{"formula": "pair of neutral Ne and Tl atoms in vacuum", "case": "lowest-energy state found, with respect to the isolated atoms", "xc": "scalar-relativistic MP2", "remark": "not checked against measurements", "interaction energy (0.25 Å apart) [eV]": 7797.7, "interaction energy (0.3 Å apart) [eV]": 5011.8, "interaction energy (0.35 Å apart) [eV]": 3383.9, "interaction energy (0.4 Å apart) [eV]": 2376.2, "interaction energy (0.45 Å apart) [eV]": 1711.6, "interaction energy (0.5 Å apart) [eV]": 1252.9}
{"formula": "α-quartz SiO2(0001) with 9.7 geminal silanols per nm²", "case": "etch step (*O)2SiF2 + CF4(g) → (*O)SiF3 + *OCF3 (CF4 breaking the Si-O back bond), 1.44 nm² cell", "xc": "transition-state theory on HSE06-D3(BJ)//r2SCAN+rVV10", "remark": "r2SCAN+rVV10 missed its lab check on barriers; a lower path may exist", "log10 of the rate of crossing the barrier in s⁻¹ (from the gas at 1 Torr, per free site, 25 °C)": -76.6, "log10 of the rate of crossing the barrier in s⁻¹ (from the gas at 1 Torr, per free site, 250 °C)": -43.3, "log10 of the rate of crossing the barrier in s⁻¹ (from the gas at 1 Torr, per free site, 600 °C)": -25.4, "log10 of the rate constant of crossing the barrier in s⁻¹ (from the adsorbed state, 25 °C)": -67.9}
{"formula": "Al(CH3CH(CH2)CH3)2(acac)* → Al(CH3CH(CH2)CH3)2* + acac* on the Al/Sc-terminated Al3Sc(111) surface", "case": "acac: acetylacetonate", "xc": "RPBE//rev-vdW-DF2", "remark": "this method puts whole depositions too far uphill", "reaction energy (each species adsorbed separately) [eV]": -0.72}
{"formula": "amorphous In-Ga-Zn oxide (In:Ga:Zn = 3:1:2)", "case": "O atom (neighbours Ga at 1.88 Å (which has 4 O), In at 2.20 Å (5 O), In at 2.25 Å (6 O), In at 2.33 Å (5 O); 2.71 Å from the defect) at an O vacancy holding one H (charge +1; as H on metal; the missing O was bonded to 3 In; nearest metals In at 2.0 Å, In at 2.0 Å, In at 2.2 Å, Ga at 3.5 Å and Zn at 3.7 Å)", "xc": "HSE06 ΔSCF on r2SCAN geometries", "remark": "not checked against measurements; a learned potential made the glass; without the cell's charged background, about 0.2 eV higher per unit of positive charge", "core-level O 1s binding-energy shift (relative to its element's mean in the defect-free film) [eV]": 0.75}
{"formula": "aqueous-phase scission of the tin–oxygen bond in Sn(OH)2F-OSn(OH)3 (a molecular model for SnO2) by HF", "case": "3 added explicit waters, c(etchant) = 1 mol/L, via initial addition of the new group to the metal", "xc": "PBE0-D3(BJ)/SMD//B3LYP-D4", "remark": "this method missed its lab check; rough, as its top isn't a saddle; the metal has fewer neighbors than in many solids, so may react far more easily than its film; the metal may hold too few waters; ωB97M-V's barriers on metals are below measured ones; forms with a further bridge, which can be much lower, were left out", "Gibbs energy barrier at 25 °C (largest rise from the reactants or any minimum reached first) [kJ/mol]": 51.6, "log10 of the Eyring rate per bond in s⁻¹ (25 °C, 1 mol/L of etchant)": 3.8}
{"formula": "hydrogenated amorphous silicon nitride (a-SiN:H, 20 at.% H, Si44N62H26 supercell)", "case": "reaction Si-H + NH3 → Si-NH2 + H2 of one molecule with one Si-H bond, lowest among the bonds of this kind examined", "xc": "PBE0-D3(BJ) on r2SCAN+rVV10 geometries", "remark": "the same calculation in r2SCAN+rVV10 missed its lab check on reaction energies; the glass is a bond-switching model", "reaction energy (from the free gas and the empty glass, with the by-product removed to the gas, negative if favourable) [eV]": -0.87}
{"formula": "silicon (Si)", "case": "substitutional platinum atom (PtSi), minimum-energy configuration at every charge state", "xc": "r²SCAN", "lowest principal value of the elastic dipole (positive if it expands the crystal) (charge +1, Fermi level at the valence band top) [eV]": -3.7, "middle principal value of the elastic dipole (positive if it expands the crystal) (charge +1, Fermi level at the valence band top) [eV]": -3.1, "highest principal value of the elastic dipole (positive if it expands the crystal) (charge +1, Fermi level at the valence band top) [eV]": 4.7}
{"formula": "bare Mo(110) surface", "case": "reaction [CHO2]* + Mo(CO)6 → [CHO2]Mo(CO)5* + CO at a full inhibitor layer of HCOOH (bound by HCOOH → CHO2* + ½ H2; 7.2 per nm²), 1.54 nm² supercell, gas pressure 10 Pa", "xc": "transition-state theory on optB88-vdW//r2SCAN+rVV10", "remark": "not checked against measurements; with estimated vibrations", "Arrhenius activation energy of the reaction from the adsorbed state (250 °C) [eV]": 1.47, "log10 of the rate constant of the reaction from the adsorbed state in s⁻¹ (250 °C)": -5.2, "log10 of the reverse rate constant in s⁻¹ (250 °C)": 7.9, "log10 of the reaction probability per collision (250 °C)": -18.0}
{"formula": "bare W(100) surface", "case": "one impact of a neutral 8 eV He atom, incident along the normal, on a line that passes 1.81 Å from W at the top and 1.89 Å from W at the top, slab at 0 K", "xc": "r2SCAN molecular dynamics", "remark": "not checked against measurements; one trajectory, not a mean", "kinetic energy of the reflected He [eV]": 6.24, "share of its energy that the reflected He keeps [%]": 77.9, "exit angle of the reflected He (from the normal) [degrees]": 12, "scattering angle of the reflected He (from its incident direction) [degrees]": 168}
{"formula": "Si-C bond breaking by HF in the water-solvated Si(OSiH3)3-CH3 cluster model of a low-permittivity organosilicate", "case": "reactants plus 3 explicit H2O, etchant conc. 1 M, direct non-adduct route", "xc": "ωB97M-V/SMD//B3LYP-D4", "remark": "this method missed its lab check", "gas-phase electronic part of the Gibbs energy barrier at 25 °C [kJ/mol]": 134.7, "continuum solvation part of the Gibbs energy barrier at 25 °C [kJ/mol]": -20.7, "zero-point part of the Gibbs energy barrier at 25 °C [kJ/mol]": 2.0, "thermal enthalpy part of the Gibbs energy barrier at 25 °C [kJ/mol]": -3.0, "entropic (-TΔS) part of the Gibbs energy barrier at 25 °C [kJ/mol]": 61.8}
{"formula": "amorphous In-Zn oxide (In:Zn = 1:2)", "case": "O atom (bonded to 2 In and 2 Zn; 3.93 Å from the defect) at interstitial H (charge +1; as a hydroxyl; nearest metals Zn at 2.5 Å, In at 2.5 Å, In at 2.7 Å, In at 2.7 Å and In at 2.8 Å)", "xc": "r²SCAN", "remark": "not checked against measurements; a learned potential made the glass; without the cell's charged background, about 0.2 eV higher per unit of positive charge; with the core hole its sign may differ", "initial-state O 1s binding-energy shift (relative to its element's mean in the defect-free film) [eV]": -0.06, "initial-state O 1s binding-energy shift (relative to the same atom without the defect) [eV]": 0.17}
{"formula": "clean TiN(100) surface", "case": "(1-ethyl-1,4-cyclohexadiene)(ethylbenzene)ruthenium adsorbed on a full inhibitor layer of aniline (bound by aniline → C6H6N* + ½ H2; 4.5 per nm²), slab cell with a surface area of 1.78 nm²", "xc": "rev-vdW-DF2//r2SCAN+rVV10", "remark": "not checked against measurements; its electronic state is in doubt", "molecular adsorption energy (negative if bound) [eV]": -0.52}
{"formula": "tellurium interstitial embedded in the layer of an unsupported 2H-WTe2 monolayer", "xc": "HSE06", "remark": "the same atoms are lower as another defect; not checked against measurements", "binding energy of the free neutral atom to the sheet (positive if bound) [eV]": -1.38}
{"formula": "amorphous InGaZnO4 of low density (4.75 g/cm³)", "case": "O atom (bonded to 1 In and 2 Ga; 3.35 Å from the defect) at an O vacancy (charge 0; the missing O was bonded to 2 In, 1 Ga and 1 Zn; nearest metals Zn at 1.8 Å, Ga at 1.9 Å, In at 2.6 Å, In at 2.6 Å and Ga at 3.3 Å)", "xc": "r²SCAN", "remark": "not checked against measurements; a learned potential made the glass; with the core hole its sign may differ", "initial-state O 1s binding-energy shift (relative to its element's mean in the defect-free film) [eV]": -0.23, "initial-state O 1s binding-energy shift (relative to the same atom without the defect) [eV]": -0.29}
{"formula": "C_i near the SiO2/4H-SiC interface, polar (0001) and (000-1) faces", "case": "2.2 Å into amorphous SiO2 from interface 2 (C face, (000-1), of 4H-SiC), bonded to 2 O + 1 Si at charge +2 and to 1 O + 2 Si at charge -2", "xc": "HSE06", "remark": "one site in one model; shallow levels aren't counted; includes a wider rearrangement of the stack", "stable charge with the Fermi level at the VBM of 4H-SiC [e]": 2, "stable charge with the Fermi level at the CBM of 4H-SiC [e]": -1}
{"formula": "amorphous 4:2:3 indium-gallium-zinc oxide", "case": "O atom (bonded to 3 In; 2.82 Å from the defect) at an O vacancy holding one H (charge +1; as H on metal; the missing O was bonded to 2 In and 1 Ga; nearest metals Ga at 1.6 Å, In at 2.1 Å, In at 2.9 Å, In at 3.1 Å and Ga at 3.2 Å)", "xc": "HSE06 on r2SCAN geometries", "remark": "such values missed their lab check; a learned potential made the glass", "quadrupole coupling C_Q of ¹⁷O [MHz]": 4.76}